DFT results

Calculations on cubic Al4CaMg in F-43m with DFT-r2SCAN yield an Allen-Dynes logarithmic average frequency ω_ln calculated with the r2SCAN functional of 19.8 meV, a r2SCAN London penetration depth λ_L in the clean limit of 36 nm, a r2SCAN superconducting coherence length in the clean limit of 445 nm, a Fermi-surface variation of the superconducting energy gap Δ calculated with r2SCAN of 21 % and a λ_ep⟨(ħω)²⟩ with the r²SCAN functional of 294 meV². Calculations on tetragonal Cd2Hg in I4/mmm with DFT-r2SCAN yield an Allen-Dynes logarithmic average frequency ω_ln calculated with the r2SCAN functional of 4.6 meV, a r2SCAN London penetration depth λ_L in the clean limit of 33 nm, a r2SCAN superconducting coherence length in the clean limit of 609 nm, a Fermi-surface variation of the superconducting energy gap Δ calculated with r2SCAN of 49 % and a λ_ep⟨(ħω)²⟩ with the r²SCAN functional of 32 meV². Calculations on Zr3TaC2N2 in R-3m with DFT-r2SCAN yield an Allen-Dynes logarithmic average frequency ω_ln calculated with the r2SCAN functional of 30.1 meV, a r2SCAN London penetration depth λ_L in the clean limit of 38 nm, a r2SCAN superconducting coherence length in the clean limit of 82 nm, a Fermi-surface variation of the superconducting energy gap Δ calculated with r2SCAN of 41 % and a λ_ep⟨(ħω)²⟩ with the r²SCAN functional of 1208 meV². Calculations on cubic CuIn2Se4 in Fd-3m with DFT-r2SCAN yield an Allen-Dynes logarithmic average frequency ω_ln calculated with the r2SCAN functional of 10.9 meV and a λ_ep⟨(ħω)²⟩ with the r²SCAN functional of 39 meV². Calculations on orthorhombic CaZn2 in Imma with DFT-r2SCAN yield an Allen-Dynes logarithmic average frequency ω_ln calculated with the r2SCAN functional of 12.4 meV, a r2SCAN London penetration depth λ_L in the clean limit of 50 nm, a r2SCAN superconducting coherence length in the clean limit of 4624 nm and a λ_ep⟨(ħω)²⟩ with the r²SCAN functional of 82 meV².